DFT results

product complex for the gas-phase ligand-exchange reaction GaF₃ + SnCl₄ → GaClF₂ + SnCl₃F, multiplicity: singlet; ωB97X-D3(BJ); Sn-F bond distance (bond that forms during the reaction) 2.06 Å; Mayer bond order of the Sn–F bond formed in the reaction 0.45